{"formula": "clean Ru(0001) vs. amorphous SiO2 with 4.1 OH/nm²", "case": "initial uptake of pentakis(dimethylamido)tantalum after the inhibitor acetylacetone (enol) (100 Pa; a layer with a one-molecule gap in each cell wherever it stays), precursor pressure of 10 Pa", "xc": "transition-state theory on r2SCAN+rVV10 (no better than guessing on published processes)", "remark": "this method missed its lab check on sticking probabilities; first steps on ideal surfaces, not a film's selectivity; one patch of a glass that a learned potential made; the slab has a lower form; this approach missed its lab check on selectivity", "log10 uptake rate on Ru(0001) minus log10 uptake rate on SiO2 at 150 °C": -2.4, "log10 uptake rate on Ru(0001) minus log10 uptake rate on SiO2 at 250 °C": -4.0, "log10 uptake rate on Ru(0001) minus log10 uptake rate on SiO2 at 350 °C": -5.0}